compound  space group  system  functional  theoretical lowest direct bandgap [eV]
FrNa2SbS4(100) surface  I-42m  3.7 Å film  HISS  3.674
barium cadmium antimonide (Ba2CdSb2)  Cmc21  (100) face, 9.7 Å film  HSEsol  1.068
barium copper arsenide (BaCuAs)  P213  (001) face, 16.5 Å film  DFT (LDA)  0.854
Pb3SeTe2  Pmmn  -  HSE03  0.880